Relaxed structures from a DFT study of interstitial H in amorphous In-Ge oxide (In:Ge = 5:1)

They can include metastable forms and reference structures, such as a clean host or a free molecule. Learned potentials proposed many of the starting structures, and made any amorphous part.

A periodic cell (Ge10HIn50O95, charge +1), relaxed in r2SCAN:
156
Lattice="12.6185 0 0 0 12.6185 0 0 0 12.6185" pbc="T T T"
O 11.079 2.851 0.087
O 11.166 9.629 0.127
O 2.994 12.014 0.249
O 4.772 1.29 0.258
In 4.616 8.291 0.303
O 8.747 4.656 0.393
In 7.994 6.801 0.776
O 6.682 8.398 1.027
In 7.508 10.402 0.955
O 0.397 12.248 1.038
In 4.856 4.913 1.083
In 11.179 7.781 1.146
O 3.592 6.649 1.242
O 6.003 11.862 1.196
In 12.406 1.737 1.261
In 11.209 11.287 1.384
O 11.156 5.575 1.526
O 1.966 1.874 1.749
In 6.308 1.303 1.75
O 8.464 1.825 1.857
O 1.366 5.348 2.001
O 6.087 3.46 2.107
O 9.195 11.159 2.065
O 4.412 9.207 2.187
O 0.309 7.855 2.259
In 2.201 12.371 2.267
In 8.205 3.89 2.358
O 9.473 7.83 2.471
O 7.398 5.914 2.591
Ge 12.364 5.098 2.686
O 1.77 10.331 2.813
O 3.734 4.218 2.866
H 6.475 5.819 2.909
O 11.36 0.7 2.971
O 12.502 3.312 2.951
In 6.039 8.169 3.249
O 7.206 9.868 3.175
O 11.601 10.083 3.189
In 9.276 0.416 3.344
O 4.899 1.472 3.397
In 2.888 6.282 3.353
Ge 0.617 9.09 3.408
In 1.98 3.104 3.462
Ge 3.386 9.721 3.516
O 7.176 0.263 3.634
In 9.283 9.675 3.613
O 3.785 11.56 3.559
Ge 4.945 3.195 3.735
O 5.04 6.419 3.695
O 9.381 4.556 3.867
O 2.376 8.234 3.967
In 5.913 11.28 4.015
O 11.794 6.03 4.061
O 1.719 0.882 4.184
In 9.618 6.559 4.267
O 6.28 3.791 4.724
O 4.804 9.414 4.7
In 12.334 1.359 4.756
O 9.012 1.957 4.794
O 1.638 4.913 4.806
O 9.604 11.445 4.835
O 7.462 7.188 4.925
O 3.531 2.783 4.981
O 0.46 9.441 5.152
In 7.064 1.549 5.323
O 9.637 8.432 5.35
In 11.58 10.833 5.26
In 3.566 0.58 5.359
In 5.981 5.773 5.551
In 9.734 3.657 5.715
O 11.768 3.039 5.839
O 5.287 12.057 5.81
In 12.481 5.579 5.973
O 7.41 9.987 6.059
O 12.153 12.535 6.196
O 4.044 5.653 6.284
O 10.199 5.726 6.33
Ge 7.741 8.289 6.331
In 2.711 3.996 6.49
O 5.543 1.958 6.627
In 4.86 9.674 6.847
O 2.946 10.602 6.753
O 1.419 2.328 6.86
O 12.601 7.435 6.925
In 8.864 11.215 6.905
O 7.863 0.402 6.962
O 6.067 7.875 7.036
In 1.38 8.996 6.997
O 10.782 10.238 7.162
O 3.256 8.15 7.288
In 10.685 8.09 7.326
O 6.715 5.173 7.414
Ge 12.471 2.783 7.635
O 3.48 0.285 7.654
O 8.993 3.381 7.676
Ge 3.432 6.5 7.714
In 5.795 0.142 7.786
O 12.094 4.558 7.819
O 1.9 5.631 7.814
O 8.626 7.887 7.817
In 5.928 3.397 8.082
O 0.823 10.717 8.148
O 11.271 1.591 8.217
O 3.751 3.494 8.263
In 11.738 12.012 8.283
O 5.909 10.768 8.368
Ge 2.521 11.373 8.362
In 8.937 1.467 8.586
In 9.931 5.02 8.608
In 2.514 1.776 8.848
In 6.517 6.716 8.839
O 9.523 12.019 8.836
O 6.724 1.601 9.082
O 10.885 6.894 9.14
O 4.413 6.289 9.159
O 0.706 2.744 9.279
In 0.301 5.888 9.387
O 3.311 10.056 9.421
O 1.048 8.088 9.526
O 2.046 12.5 9.694
O 8.272 5.72 9.88
O 10.397 9.439 10.03
O 5.748 3.968 10.164
In 3.641 4.491 10.242
In 9.072 7.821 10.22
O 6.987 8.257 10.18
O 11.271 4.478 10.32
In 6.283 10.283 10.345
Ge 2.305 9.018 10.416
O 11.857 12.293 10.384
O 9.652 2.042 10.452
In 11.771 2.184 10.582
O 3.609 2.25 10.566
O 1.763 5.298 10.715
In 5.678 1.778 10.908
In 9.926 11.344 10.885
O 5.439 12.297 10.879
In 12.098 8.764 10.995
In 7.365 4.462 11.377
O 1.176 9.997 11.375
O 3.073 7.899 11.53
In 1.062 12.105 11.542
O 8.01 10.651 11.555
O 0.835 1.64 11.894
O 4.995 10.124 12.028
O 7.24 2.451 12.108
O 12.479 6.956 12.09
In 10.723 5.032 12.202
O 9.659 7.106 12.168
O 3.418 4.23 12.422
In 9.209 1.779 12.468
In 2.829 2.193 12.494
O 6.225 5.887 12.472
Ge 4.733 11.922 12.483
In 1.859 6.234 12.587
O 10.193 12.57 12.586

A periodic cell (Ge10HIn50O95, charge +1), relaxed in HSE06:
156
Lattice="12.6185 0 0 0 12.6185 0 0 0 12.6185" pbc="T T T"
O 11.076 2.821 0.087
O 11.172 9.606 0.164
O 3.009 12.044 0.244
O 4.804 1.29 0.258
In 4.605 8.323 0.317
O 8.741 4.648 0.4
In 7.974 6.798 0.766
O 6.685 8.407 1.02
In 7.513 10.407 0.951
O 0.379 12.259 1.04
In 4.855 4.903 1.062
O 3.616 6.648 1.217
In 11.176 7.762 1.156
O 6.01 11.858 1.186
In 12.419 1.744 1.268
In 11.196 11.284 1.368
O 11.193 5.566 1.506
O 1.983 1.861 1.748
In 6.3 1.289 1.778
O 8.441 1.821 1.845
O 1.385 5.411 1.999
O 6.08 3.462 2.103
O 9.192 11.148 2.07
O 4.424 9.197 2.207
O 0.267 7.861 2.313
In 2.198 12.365 2.257
In 8.187 3.889 2.352
O 9.488 7.821 2.492
O 7.378 5.92 2.574
Ge 12.396 5.114 2.675
O 1.787 10.326 2.777
O 12.555 3.336 2.91
O 3.734 4.229 2.86
H 6.466 5.83 2.908
O 11.346 0.746 2.983
O 7.203 9.858 3.19
O 11.613 10.122 3.196
In 9.27 0.423 3.349
In 2.9 6.302 3.339
In 6.04 8.17 3.265
O 4.919 1.498 3.419
Ge 0.615 9.128 3.4
In 1.995 3.103 3.458
Ge 3.392 9.727 3.518
O 3.784 11.555 3.55
O 7.173 0.24 3.625
In 9.281 9.668 3.609
Ge 4.947 3.222 3.731
O 5.029 6.442 3.72
O 9.332 4.555 3.876
O 2.385 8.249 3.953
In 5.907 11.267 4.024
O 11.78 5.983 4.059
O 1.729 0.891 4.186
In 9.621 6.546 4.272
O 6.256 3.822 4.724
O 4.803 9.435 4.717
In 12.349 1.337 4.763
O 8.962 1.958 4.789
O 1.637 4.92 4.812
O 9.601 11.435 4.828
O 7.45 7.179 4.942
O 3.527 2.803 4.976
O 0.5 9.503 5.134
In 7.034 1.506 5.324
O 9.623 8.421 5.343
In 11.568 10.824 5.267
In 3.577 0.62 5.354
In 5.969 5.774 5.568
In 9.738 3.637 5.699
O 11.761 3.005 5.835
O 5.312 12.141 5.774
In 12.48 5.592 5.972
O 7.423 9.977 6.098
O 12.135 12.522 6.189
O 4.043 5.65 6.319
O 10.215 5.704 6.312
Ge 7.753 8.279 6.335
In 2.7 4.007 6.491
O 5.55 1.976 6.637
O 2.981 10.589 6.771
O 1.42 2.345 6.87
O 12.597 7.472 6.865
In 4.853 9.629 6.878
In 8.872 11.221 6.894
O 7.861 0.394 6.97
In 1.393 9.01 6.968
O 6.079 7.871 7.052
O 10.774 10.228 7.159
O 3.242 8.136 7.314
In 10.688 8.087 7.318
O 6.691 5.164 7.431
O 3.467 0.288 7.642
Ge 12.468 2.78 7.63
O 9.041 3.376 7.675
Ge 3.423 6.489 7.742
In 5.789 0.144 7.778
O 12.104 4.552 7.812
O 1.888 5.638 7.833
O 8.644 7.857 7.802
In 5.898 3.398 8.092
O 0.834 10.728 8.109
O 11.289 1.578 8.211
O 3.726 3.499 8.272
In 11.746 12.013 8.279
O 5.864 10.777 8.377
Ge 2.523 11.374 8.355
In 8.94 1.468 8.584
In 9.945 5.018 8.595
In 2.509 1.774 8.849
In 6.516 6.708 8.843
O 9.532 12.02 8.818
O 6.717 1.6 9.071
O 10.894 6.877 9.114
O 4.413 6.28 9.175
O 0.698 2.736 9.278
In 0.302 5.872 9.41
O 3.278 10.059 9.427
O 1.024 8.089 9.564
O 2.032 12.501 9.676
O 8.28 5.706 9.875
O 7.009 8.26 10.15
O 10.387 9.417 10.07
O 5.739 3.958 10.168
In 9.081 7.794 10.218
In 3.64 4.472 10.256
O 11.274 4.489 10.339
In 6.287 10.281 10.344
O 9.682 2.003 10.447
Ge 2.279 9.031 10.424
O 11.853 12.259 10.376
O 3.616 2.226 10.563
In 11.778 2.189 10.583
O 1.78 5.316 10.731
In 5.69 1.773 10.903
In 9.908 11.342 10.856
O 5.454 12.299 10.886
In 12.095 8.781 11.028
In 7.367 4.458 11.365
O 1.163 10.022 11.376
In 1.05 12.117 11.529
O 3.055 7.941 11.554
O 7.998 10.656 11.55
O 0.84 1.635 11.896
O 7.276 2.457 12.049
O 4.993 10.133 12.02
O 12.496 6.992 12.11
In 10.696 5.002 12.217
O 9.643 7.086 12.174
O 3.437 4.19 12.417
In 9.21 1.755 12.46
In 2.847 2.163 12.493
O 6.24 5.861 12.468
Ge 4.746 11.929 12.48
In 1.859 6.277 12.58
O 10.157 12.534 12.57

A periodic cell (Ge10HIn50O95, charge -1), relaxed in r2SCAN:
156
Lattice="12.6185 0 0 0 12.6185 0 0 0 12.6185" pbc="T T T"
In 1.893 6.222 0.007
O 11.103 2.901 0.114
O 11.11 9.618 0.148
O 2.967 12.043 0.162
O 4.785 1.248 0.258
In 4.577 8.339 0.316
O 8.715 4.617 0.366
In 7.903 6.747 0.623
O 6.675 8.41 0.86
In 7.514 10.367 0.974
O 0.358 12.271 1.007
In 5.036 5.055 1.129
In 11.157 7.787 1.191
O 5.989 11.804 1.175
In 12.409 1.753 1.263
O 3.613 6.686 1.29
In 11.16 11.321 1.356
O 1.964 1.95 1.639
O 11.127 5.592 1.56
In 6.311 1.229 1.773
O 8.431 1.879 1.856
O 1.355 5.362 2.021
O 6.028 3.355 2.072
O 9.175 11.146 2.079
O 4.514 9.156 2.241
In 2.179 12.372 2.188
O 6.904 5.959 2.277
O 0.268 7.867 2.348
In 8.018 3.999 2.376
O 9.486 7.831 2.531
O 1.857 10.293 2.623
Ge 12.347 5.109 2.697
O 3.765 4.298 2.811
O 11.324 0.734 2.967
O 12.495 3.334 2.955
In 6.158 7.872 3.104
O 7.227 9.677 3.143
O 11.616 10.15 3.172
In 9.256 0.462 3.327
In 1.992 3.167 3.369
In 2.859 6.326 3.402
Ge 0.648 9.197 3.367
O 7.178 0.123 3.54
O 4.966 1.491 3.506
Ge 3.447 9.721 3.511
O 3.816 11.572 3.501
In 9.291 9.68 3.64
Ge 4.935 3.262 3.718
O 9.235 4.625 3.847
O 1.623 0.973 3.928
O 4.828 6.606 4.011
O 2.348 8.309 4.007
O 11.77 5.993 4.088
In 6.01 11.093 4.07
In 9.667 6.58 4.31
O 8.829 1.985 4.738
O 6.26 3.854 4.699
In 12.384 1.401 4.756
O 1.619 4.984 4.825
O 4.786 9.456 4.761
O 9.588 11.469 4.842
O 3.494 2.882 4.89
O 7.533 7.122 4.914
In 3.651 0.575 5.137
O 0.611 9.762 5.068
In 6.925 1.375 5.28
In 11.571 10.934 5.26
O 9.672 8.457 5.4
In 5.958 5.796 5.574
In 9.632 3.633 5.665
O 5.47 12.145 5.753
O 11.653 2.993 5.866
In 12.476 5.633 6.012
O 7.455 9.953 6.013
O 12.166 12.604 6.236
O 10.176 5.673 6.306
Ge 7.836 8.254 6.306
H 2.526 0.427 6.409
O 4.062 5.583 6.439
In 2.691 3.99 6.471
O 5.477 1.936 6.629
O 12.607 7.591 6.72
O 1.352 2.388 6.802
In 1.515 9.048 6.8
In 4.962 9.613 6.887
O 3.122 10.63 6.861
O 7.895 0.42 6.958
O 6.154 7.82 7.027
In 8.854 11.222 6.957
O 10.818 10.339 7.18
O 3.3 8.139 7.346
O 6.733 5.145 7.42
In 10.782 8.246 7.45
Ge 12.447 2.802 7.638
O 9.036 3.356 7.677
In 5.844 0.09 7.824
O 12.06 4.575 7.821
O 1.825 5.671 7.84
Ge 3.387 6.481 7.784
O 8.709 7.915 7.821
In 5.904 3.362 8.029
O 0.908 10.549 8.117
O 11.343 1.573 8.346
O 3.701 3.471 8.266
In 11.937 12.005 8.343
O 3.844 0.066 8.448
O 6.109 10.673 8.352
Ge 2.589 11.334 8.449
In 9.936 5.06 8.506
In 8.965 1.467 8.622
In 2.535 1.732 8.792
In 6.484 6.655 8.858
O 9.473 12.027 8.88
O 6.774 1.598 9.069
O 10.953 6.874 9.096
O 0.768 2.854 9.249
O 4.374 6.291 9.229
O 1.57 12.553 9.418
In 0.31 5.834 9.47
O 1.007 8.019 9.636
O 3.295 10.073 9.579
O 8.314 5.697 9.832
O 10.379 9.364 9.984
O 5.754 3.922 10.085
In 9.052 7.78 10.188
O 6.973 8.205 10.161
In 3.676 4.467 10.282
O 11.297 4.539 10.355
In 6.283 10.235 10.36
O 11.807 11.946 10.431
O 9.691 2.138 10.476
Ge 2.257 8.984 10.473
O 3.597 2.216 10.561
In 11.809 2.376 10.582
O 1.77 5.224 10.797
In 5.676 1.741 10.865
In 9.861 11.292 10.867
O 5.545 12.268 10.906
In 12.069 8.777 11.036
In 7.397 4.384 11.278
O 1.166 9.989 11.44
In 1.01 12.114 11.501
O 3.046 7.866 11.571
O 8.012 10.549 11.565
O 0.803 1.634 11.831
O 7.24 2.421 12.046
O 4.911 10.129 11.985
In 10.697 5.066 12.236
O 6.217 5.871 12.192
O 12.479 6.963 12.157
O 9.652 7.093 12.154
O 3.578 4.259 12.449
In 9.217 1.827 12.489
In 2.865 2.252 12.468
Ge 4.734 11.923 12.462
O 10.12 12.576 12.569

A periodic cell (Ge10HIn50O95, charge -1), relaxed in HSE06:
156
Lattice="12.6185 0 0 0 12.6185 0 0 0 12.6185" pbc="T T T"
In 1.853 6.355 -0.001
O 11.082 2.891 0.132
O 11.068 9.662 0.154
O 2.991 12.102 0.182
O 4.835 1.257 0.253
In 4.586 8.362 0.329
O 8.678 4.608 0.392
In 7.88 6.746 0.626
O 6.682 8.426 0.854
In 7.507 10.376 0.978
O 0.354 12.29 1.019
In 5.014 5.045 1.113
In 11.171 7.809 1.13
O 5.999 11.811 1.161
In 12.424 1.773 1.27
O 3.626 6.694 1.256
In 11.153 11.349 1.354
O 11.197 5.629 1.502
O 1.975 1.957 1.627
In 6.295 1.216 1.812
O 8.397 1.859 1.84
O 1.378 5.461 2.015
O 6.014 3.359 2.076
O 9.167 11.158 2.07
In 2.176 12.384 2.196
O 6.89 5.973 2.275
O 4.523 9.15 2.257
In 7.989 3.993 2.378
O 0.225 7.905 2.357
O 9.523 7.833 2.521
Ge 12.384 5.154 2.671
O 1.859 10.327 2.663
O 3.75 4.298 2.817
O 12.535 3.386 2.891
O 11.288 0.778 2.953
In 6.159 7.865 3.109
O 7.235 9.663 3.159
O 11.635 10.203 3.181
In 9.238 0.459 3.327
In 1.985 3.152 3.382
In 2.872 6.339 3.388
Ge 0.649 9.214 3.368
O 4.959 1.505 3.512
Ge 3.457 9.737 3.515
O 3.833 11.576 3.496
O 7.168 0.115 3.568
In 9.312 9.67 3.611
Ge 4.922 3.272 3.722
O 9.215 4.614 3.837
O 1.568 1.006 3.892
O 4.819 6.621 4.023
O 2.357 8.321 3.964
O 11.764 5.971 4.076
In 6.04 11.066 4.122
In 9.668 6.567 4.282
O 8.825 1.972 4.749
O 6.234 3.877 4.694
In 12.354 1.343 4.759
O 1.608 4.973 4.844
O 4.776 9.476 4.783
O 9.593 11.447 4.829
O 3.487 2.882 4.894
O 7.517 7.109 4.914
In 3.69 0.571 5.135
O 0.58 9.688 5.086
In 6.946 1.352 5.319
In 11.566 10.886 5.279
O 9.659 8.434 5.37
In 9.67 3.615 5.642
In 5.937 5.793 5.581
O 5.497 12.169 5.761
O 11.676 2.945 5.872
In 12.473 5.624 6.005
O 7.472 9.948 6.045
O 12.108 12.571 6.235
H 2.456 0.347 6.267
O 10.195 5.645 6.274
Ge 7.824 8.243 6.289
O 4.044 5.576 6.449
In 2.683 3.981 6.479
O 5.499 1.941 6.637
O 12.602 7.564 6.746
In 1.494 9.036 6.838
O 1.38 2.368 6.858
In 4.921 9.579 6.918
O 3.111 10.602 6.872
In 8.883 11.224 6.938
O 7.907 0.395 6.995
O 6.141 7.822 7.019
O 10.793 10.286 7.178
O 6.703 5.133 7.427
O 3.275 8.116 7.363
In 10.749 8.195 7.407
Ge 12.465 2.789 7.656
O 9.097 3.333 7.661
In 5.826 0.086 7.841
O 12.064 4.554 7.818
Ge 3.383 6.462 7.803
O 8.693 7.841 7.779
O 1.823 5.67 7.885
In 5.863 3.365 8.046
O 0.899 10.603 8.065
O 3.684 3.479 8.285
O 3.791 0.099 8.366
O 11.404 1.538 8.378
O 6.049 10.672 8.369
Ge 2.569 11.352 8.434
In 11.905 11.98 8.37
In 9.953 5.041 8.481
In 8.976 1.47 8.638
In 2.512 1.743 8.825
In 6.496 6.663 8.836
O 9.557 12.043 8.875
O 6.772 1.593 9.062
O 10.941 6.842 9.051
O 4.394 6.273 9.224
O 0.773 2.888 9.273
In 0.306 5.9 9.493
O 1.565 12.553 9.451
O 1.008 8.115 9.639
O 3.278 10.105 9.563
O 8.324 5.658 9.821
O 10.315 9.311 10.002
O 5.734 3.903 10.095
O 7.004 8.198 10.134
In 9.074 7.707 10.193
In 3.659 4.471 10.303
O 11.32 4.589 10.404
In 6.277 10.222 10.364
O 11.876 11.539 10.442
O 9.747 2.131 10.47
Ge 2.288 9.013 10.492
O 3.597 2.193 10.567
In 11.834 2.47 10.609
O 1.776 5.296 10.825
In 5.687 1.743 10.863
In 9.835 11.249 10.862
O 5.521 12.276 10.89
In 12.101 9.005 11.016
In 7.375 4.391 11.272
O 3.106 7.88 11.539
O 1.285 10.005 11.547
In 1.01 12.113 11.514
O 7.974 10.594 11.57
O 0.773 1.618 11.829
O 7.291 2.427 11.973
O 4.905 10.144 11.984
O 12.527 7.153 12.127
O 6.221 5.862 12.203
O 9.628 7.051 12.167
In 10.62 5.023 12.263
O 3.623 4.202 12.431
In 9.22 1.799 12.476
In 2.899 2.22 12.477
Ge 4.747 11.94 12.458
O 10.143 12.568 12.511

A periodic cell (Ge10HIn50O95, charge -1), relaxed in r2SCAN:
156
Lattice="12.6185 0 0 0 12.6185 0 0 0 12.6185" pbc="T T T"
In 1.812 6.43 0.029
O 11.106 2.93 0.118
O 11.041 9.715 0.071
O 4.815 1.247 0.309
In 4.619 8.328 0.306
O 2.98 12.086 0.268
O 8.702 4.617 0.423
In 7.935 6.766 0.711
O 6.689 8.431 0.876
In 7.509 10.378 1.007
In 5.03 5.05 1.15
In 11.186 7.858 1.092
O 0.403 12.271 1.083
O 5.983 11.801 1.193
In 12.41 1.782 1.289
O 3.617 6.69 1.254
In 11.193 11.349 1.373
O 11.229 5.66 1.485
In 6.312 1.22 1.829
O 1.961 1.889 1.784
O 8.414 1.862 1.877
O 1.406 5.42 2.02
O 6.015 3.359 2.109
O 0.386 7.893 2.141
O 9.186 11.187 2.051
O 4.485 9.139 2.247
O 6.901 5.96 2.327
In 2.191 12.368 2.344
In 8.001 3.991 2.418
O 9.483 7.797 2.457
Ge 12.394 5.155 2.665
O 1.814 10.315 2.803
O 11.298 0.86 2.92
O 12.54 3.393 2.935
O 3.743 4.261 2.877
In 6.141 7.889 3.145
O 11.556 9.985 3.053
O 7.254 9.684 3.171
In 9.272 0.451 3.331
In 2.873 6.319 3.384
Ge 0.6 9.104 3.351
In 1.989 3.148 3.517
Ge 3.44 9.699 3.548
O 7.193 0.105 3.602
O 5.015 1.501 3.594
In 9.358 9.661 3.592
O 3.84 11.542 3.562
Ge 4.958 3.27 3.766
O 9.319 4.589 3.817
O 11.826 6.083 4.044
O 4.825 6.569 4.016
O 2.347 8.272 4.025
In 5.998 11.09 4.096
O 1.864 1.004 4.236
H 0.187 11.946 4.208
In 9.667 6.562 4.266
O 6.316 3.85 4.719
In 12.409 1.174 4.83
O 8.867 1.963 4.76
O 4.822 9.404 4.759
O 9.659 11.432 4.798
O 1.613 4.924 4.9
O 7.507 7.114 4.899
O 3.57 2.898 5.034
O 0.305 9.307 5.102
In 6.965 1.406 5.302
In 11.676 10.939 5.283
In 3.714 0.675 5.354
O 9.642 8.414 5.368
In 9.739 3.586 5.646
In 5.956 5.787 5.596
O 5.417 12.122 5.797
O 11.755 2.893 5.88
In 12.449 5.579 5.987
O 7.459 9.974 6.072
O 10.22 5.633 6.262
Ge 7.809 8.258 6.283
O 11.805 0.035 6.462
O 4.075 5.569 6.483
In 2.671 3.997 6.583
O 5.504 1.928 6.657
O 3.003 10.564 6.698
In 1.439 8.948 6.842
O 1.429 2.27 6.905
In 4.883 9.589 6.886
In 8.94 11.255 6.875
O 7.893 0.396 6.996
O 0.007 7.415 6.96
O 6.119 7.827 7.01
O 10.784 10.239 7.167
O 6.749 5.129 7.438
O 3.279 8.119 7.377
In 10.725 8.154 7.379
O 3.518 0.234 7.708
Ge 12.493 2.761 7.687
O 9.091 3.324 7.654
In 5.826 0.101 7.838
O 12.094 4.534 7.824
Ge 3.442 6.472 7.846
O 8.655 7.792 7.775
O 1.899 5.639 7.964
O 0.834 10.67 7.958
In 5.885 3.38 8.08
O 3.725 3.467 8.348
Ge 2.492 11.352 8.289
O 5.918 10.717 8.381
In 11.768 11.945 8.429
O 11.397 1.616 8.545
In 9.964 5.008 8.53
In 8.973 1.48 8.671
In 6.551 6.689 8.837
In 2.512 1.748 8.896
O 9.554 12.053 8.925
O 6.746 1.579 9.094
O 10.9 6.849 9.083
O 0.82 2.916 9.31
O 4.456 6.282 9.266
O 3.3 10.12 9.41
In 0.321 5.953 9.487
O 1.052 8.176 9.564
O 1.803 12.485 9.569
O 8.323 5.665 9.853
O 10.318 9.354 9.962
O 5.745 3.898 10.146
O 7.021 8.25 10.142
In 9.099 7.725 10.203
In 3.658 4.482 10.358
O 11.336 4.602 10.38
Ge 2.36 9.041 10.436
In 6.265 10.249 10.369
O 9.655 2.26 10.501
O 11.941 11.512 10.48
O 3.591 2.163 10.63
In 11.829 2.486 10.628
In 5.679 1.768 10.926
O 1.776 5.321 10.869
In 12.142 9.066 10.949
In 9.86 11.234 10.944
O 5.423 12.294 10.869
In 7.385 4.407 11.324
O 3.155 7.872 11.473
O 1.367 9.987 11.55
O 7.948 10.667 11.593
In 1.091 12.096 11.584
O 0.803 1.624 11.881
O 12.499 7.174 12.031
O 4.876 10.145 11.98
O 7.248 2.433 12.087
In 10.637 5.056 12.243
O 6.232 5.906 12.246
O 9.647 7.075 12.173
O 10.231 0.018 12.513
In 9.221 1.836 12.509
O 3.651 4.156 12.483
Ge 4.721 11.935 12.487
In 2.88 2.201 12.575

A periodic cell (Ge10HIn50O95, charge -1), relaxed in HSE06:
156
Lattice="12.6185 0 0 0 12.6185 0 0 0 12.6185" pbc="T T T"
In 1.874 6.343 0.016
O 11.086 2.873 0.086
O 11.121 9.633 0.14
O 4.815 1.252 0.309
In 4.601 8.374 0.333
O 2.992 12.046 0.268
O 8.723 4.629 0.391
In 7.921 6.772 0.639
O 6.704 8.447 0.853
In 7.533 10.392 0.981
In 5.055 5.052 1.136
O 0.38 12.277 1.082
O 3.663 6.684 1.244
In 11.168 7.799 1.179
O 6.013 11.818 1.164
In 12.421 1.786 1.285
In 11.196 11.3 1.383
O 11.216 5.597 1.503
In 6.295 1.224 1.847
O 1.996 1.863 1.789
O 8.382 1.864 1.867
O 1.423 5.448 2.013
O 6.032 3.383 2.112
O 9.192 11.136 2.08
O 0.33 7.856 2.245
O 6.921 5.982 2.278
O 4.514 9.122 2.274
In 2.192 12.354 2.331
In 8.024 4.007 2.369
O 9.488 7.785 2.51
Ge 12.423 5.151 2.664
O 1.823 10.297 2.768
O 11.262 0.925 2.908
O 12.605 3.393 2.899
O 3.756 4.267 2.875
In 6.176 7.869 3.126
O 11.567 9.991 3.106
O 7.238 9.673 3.187
In 9.262 0.453 3.318
In 2.899 6.324 3.376
Ge 0.619 9.113 3.378
In 2.023 3.134 3.508
Ge 3.443 9.697 3.542
O 3.842 11.525 3.52
O 7.192 0.074 3.588
O 5.064 1.539 3.621
In 9.337 9.655 3.623
Ge 4.978 3.304 3.773
O 9.251 4.587 3.846
O 4.842 6.589 4.015
O 2.358 8.268 3.987
O 11.798 6.011 4.052
In 5.972 11.08 4.091
H 0.132 12.001 4.081
O 1.894 1.008 4.246
In 9.654 6.542 4.29
O 6.292 3.907 4.738
In 12.421 1.182 4.783
O 8.844 1.946 4.765
O 4.781 9.437 4.797
O 9.672 11.448 4.807
O 1.619 4.935 4.884
O 7.499 7.116 4.939
O 3.579 2.921 5.028
O 0.408 9.412 5.122
In 11.69 10.962 5.243
In 6.951 1.367 5.284
In 3.711 0.729 5.39
O 9.636 8.4 5.373
In 9.723 3.57 5.645
In 5.938 5.81 5.617
O 11.74 2.878 5.838
O 5.399 12.154 5.768
In 12.461 5.588 5.98
O 7.477 9.971 6.085
O 10.225 5.619 6.272
Ge 7.806 8.262 6.308
O 12.033 12.613 6.439
O 4.056 5.604 6.494
O 5.513 1.934 6.641
In 2.672 4.021 6.567
O 2.983 10.57 6.783
O 1.431 2.326 6.899
O 12.617 7.449 6.892
In 1.413 8.996 6.912
In 4.842 9.569 6.914
In 8.941 11.244 6.862
O 7.876 0.377 6.98
O 6.127 7.849 7.051
O 10.809 10.248 7.138
In 10.737 8.158 7.348
O 3.241 8.118 7.397
O 6.697 5.147 7.463
Ge 12.464 2.747 7.639
O 3.506 0.259 7.701
O 9.06 3.347 7.651
In 5.814 0.099 7.815
O 12.109 4.526 7.798
O 8.688 7.832 7.787
Ge 3.417 6.477 7.865
O 1.883 5.635 7.956
In 5.877 3.373 8.066
O 0.843 10.661 8.12
O 3.718 3.48 8.336
O 11.296 1.644 8.402
O 5.863 10.727 8.391
Ge 2.512 11.358 8.363
In 11.754 11.973 8.387
In 9.968 5.016 8.52
In 8.958 1.47 8.622
In 2.514 1.768 8.896
In 6.531 6.688 8.865
O 9.533 12.022 8.859
O 6.724 1.571 9.07
O 10.916 6.862 9.087
O 0.742 2.8 9.294
O 4.431 6.301 9.283
In 0.322 5.84 9.484
O 3.278 10.076 9.457
O 1.027 8.075 9.618
O 1.949 12.498 9.656
O 8.33 5.681 9.837
O 10.396 9.404 10.038
O 5.762 3.899 10.126
O 7.051 8.264 10.122
In 9.115 7.764 10.175
In 3.697 4.467 10.355
O 11.309 4.531 10.356
Ge 2.274 9.046 10.449
In 6.292 10.266 10.367
O 9.66 2.081 10.493
O 11.853 12.114 10.457
O 3.609 2.202 10.629
In 11.783 2.312 10.596
O 1.81 5.287 10.84
In 5.691 1.764 10.916
In 9.896 11.317 10.904
O 5.437 12.303 10.881
In 12.099 8.811 11.04
In 7.407 4.406 11.293
O 1.175 10.035 11.414
O 3.049 7.959 11.583
O 7.988 10.668 11.561
In 1.065 12.143 11.581
O 0.843 1.668 11.921
O 7.272 2.449 12.037
O 4.92 10.152 11.98
O 12.499 7.022 12.117
In 10.679 5.03 12.232
O 6.247 5.878 12.216
O 9.658 7.079 12.15
In 9.21 1.795 12.513
O 3.639 4.186 12.491
Ge 4.731 11.939 12.485
In 2.89 2.221 12.576
O 10.132 12.558 12.598
